First-principles data

At the r2SCAN+rVV10 level, Cs6NbSb3 [P21/m] shows a theoretical least direct gap of 0.71 eV.
According to r²SCAN, rhombohedral Sn3WO6 [R-3m] has a formation energy of -1.63 eV/atom.
At the HSE06 level, hexagonal Cu2Th3S7 [P63] shows a theoretical least direct gap of 2.21 eV and a theoretical band gap with spin-orbit coupling of 1.81 eV.
At the r2SCAN+rVV10 level, GeSi3 [P-3m1] shows a shear modulus of 65 GPa and a Young's modulus of 158 GPa.
At the r²SCAN level, tetragonal CaBe2Al2N4 [P4/m] shows a volume of 9.6 Å³/atom.
At the r²SCAN level, tetragonal Ir2TiAl [P4/mmm] shows a formation energy of -1.00 eV/atom.
At the HSE06 level, orthorhombic Ra4TiO6 [Cmcm] shows a theoretical band gap of 3.53 eV.
At the r²SCAN level, Pd9Te4 [P21/c] shows a shear modulus of 29 GPa and a Young's modulus of 80 GPa.
According to r²SCAN, tetragonal KBaMnUO6 [P4/nmm] has a shear modulus of 62 GPa and a Young's modulus of 157 GPa.
At the r2SCAN+D4 level, trigonal GeSi4H2 [P3m1] shows a magnetic moment of 0.00 μB/atom.
According to r²SCAN, La2IrCl2 [P-3m1] has a density of 6.06 g/cm³, an energy above competing phases of 82 meV/atom, a cohesive energy of 5.33 eV/atom and a states at Fermi level of 0.64 per eV per atom.
At the r2SCAN+rVV10 level, SnNbS2 [P21/c] shows a magnetic moment of 0.00 μB/atom.
According to the study of doping limits (r2SCAN+rVV10, against HSE06's band edges), monoclinic Rb2NiTe2 [C2/m] has a p-type doping limit above the valence-band top of -0.89 eV and a n-type doping limit below the conduction-band bottom of 0.53 eV.
At the HSE06 level, tetragonal ScAsS [P4/nmm] shows a theoretical band gap of 0.00 eV.
At the r²SCAN level, trigonal Sm2Ti3O9 [P-3c1] shows a density of 5.81 g/cm³ and an energy above competing phases of 59 meV/atom.
According to r2SCAN+rVV10, Ag2HgSnTe2Se2 [C2] has a shear modulus of 12 GPa and a Young's modulus of 33 GPa.
According to RPBE, a (001) slab of tetragonal NiAu3 [P4/mmm] (slab: large) has an adsorption energy of H by RPBE of 0.18 eV, an adsorption energy of O by RPBE of 2.60 eV and an adsorption energy of H less that of O by RPBE of -2.42 eV.
At the HSE06 level, orthorhombic Ga5Al6SbAs10 [Imm2] shows a formation energy of -0.51 eV/atom.
At the r2SCAN+rVV10 level, Sc3In3Se4S2 [Cmcm] shows a density of 4.98 g/cm³, an energy above competing phases of 41 meV/atom and a cohesive energy of 4.55 eV/atom.
At the the study of adsorption in HSE06+D4 (starting from r2SCAN's structures) level, a (01-12) slab of rhombohedral Y2O3 (yttrium(III) oxide) [R-3c] shows an adsorption energy of H by HSE06+D4 of 0.83 eV.
At the r²SCAN level, a (010) slab of monoclinic NaCoTiO4 [P21/m] (spin-restricted) shows a surface energy of 0.64 J/m2.
At the r²SCAN level, InZr2SiS2 [P-3m1] shows a theoretical band gap of 0.00 eV.
At the PBEsol level, rhombohedral CoGaAs [R-3m] shows a formation energy of -0.25 eV/atom.
According to r²SCAN, the (2-21) surface of ScTi5N4 [P-1] has a surface energy of 1.85 J/m2.
At the r2SCAN+rVV10 level, CsHf2Te3Se [P21/m] shows a density of 6.35 g/cm³, an energy above competing phases of -12 meV/atom, a cohesive energy of 4.70 eV/atom and a states at Fermi level of 0.35 per eV per atom.
According to r²SCAN, orthorhombic TiTaNbMo2Tc2 [Cmmm] has a shear modulus of 119 GPa and a Young's modulus of 307 GPa.
According to PBEsol, a (001) slab of orthorhombic HfZn [Cmcm] has a work function of 4.08 eV.
At the G0W0 with spin-orbit coupling level, InGa4N5 [P3m1] shows a theoretical band gap of 1.47 eV. Experimentally, In0.20Ga0.80N (alloy, P63mc) has a band gap of 2.4 eV (film, 298 K, n-type, corrected for Fermi energy using interpolated electron mass, resonant Raman scattering).
At the r2SCAN+rVV10 level, rhombohedral Te4O9 [R-3] shows a magnetic moment of 0.00 μB/atom.
At the HSEsol level, lime (calcia) shows a theoretical least direct gap of 5.63 eV, a density of 3.47 g/cm³ and an energy above competing phases of -942 meV/atom. Experimentally, it has a smallest direct gap of 6.88 eV (NaCl structure, 2 K, at X) and a density of 3.4 g/cm³ (lime, cubic).
According to the study of doping limits (r2SCAN, against HSE06's band edges), rhombohedral Cu4Mg3WO8 [R-3m] has a p-type doping limit above the valence-band top of -0.53 eV and a n-type doping limit below the conduction-band bottom of 0.65 eV.
At the RPBE level, a (010) slab of monoclinic Ba13In14OSe12 [Cm] (remark: relaxed again to a volume 8% larger than its try's) shows an adsorption energy of H by RPBE of 0.64 eV.